Calculated properties

compound	symmetry	method	ε(0)
LaZnB<sub>5</sub>O<sub>10</sub>	P2<sub>1</sub>/c, no. 14	DFT (r2SCAN)	9.6